PBEsol+DMFT gives Al2LaPdPt (P4/nmm, #129) a largest paramagnetic-state d-shell local moment at long times of 0.002 μ_B, a largest instantaneous d-shell moment m_inst of 0.690 μ_B and a m*/m_band of 1.003.